Simulation summary

formula	case	theory	remark	net magnetic moment (spin only) in charge state -2 [μ_B]	shortest bond length of the O atom, to Si, charge state -2 [Å]	IAO partial charge on O (charge state -2) [e]
interstitial O at the interfaces of SiO₂ with both polar surfaces of 4H-SiC	4.9 Å into the 4H-SiC from interface 2, the C face, (000-1), of 4H-SiC against SiO2, bonded to 1 C + 2 Si at charge +2, bonded to 3 Si at charge -2	hybrid DFT (HSE06)	one site in one model	0.00	1.710	-0.97